First-principles data

Q: What does PBEsol give for ordered Hf1.5Ti0.5Rh [P4mm] ((001) in-plane biaxial strain of -2.25%)?
A: The calculated band gap is 0.00 eV.

Task: estimate the LDA result for AuGaSe2 [I-42d].
Answer: calculated band gap 0.00 eV

Task: estimate the DSH result for AgCd2AlSe4 [I-4] (at 2 GPa).
Answer: calculated band gap 2.28 eV

Q: What does AM05 give for CsRbK4Te2H2 [I4/mmm]?
A: The calculated band gap is 2.38 eV.

Q: What does HSE06 give for RhCu2Ga [P4/mmm] (under uniaxial strain of +1% in the [110] direction)?
A: The calculated band gap is 0.00 eV.

Task: estimate the optB88-vdW result for ZrBiSe [Immm] (using the ZrSbSe cell parameters).
Answer: calculated band gap 0.00 eV

Task: estimate the HSE06 result for AgLa2C3O9F [P-6m2].
Answer: calculated band gap 4.87 eV

Q: What does HSE06+D3(BJ) give for GeSn2S3Se3 [R3]?
A: The calculated band gap is 1.32 eV.